* orthorhombic TaMoB(041) surface [Cmcm]: DFT (r2SCAN) surface energy 3.45 J/m2
* trigonal Na₆Sr₁₈ScRu₅O₃₆ [P3̄]: DFT (r2SCAN) (remark: the magnetic order is undecided) net magnetic moment 0.20 μB/atom
* rhombohedral Sr₆YGa(BO₃)₆ [R3̄], neutral oxygen vacancy (VO): DFT (r2SCAN) change of the net moment by a vacancy 0.00 μB
* tetragonal CaGaN(001) surface [P4/nmm]: DFT (r2SCAN) adsorption energy of whole H2 in r2SCAN -0.07 eV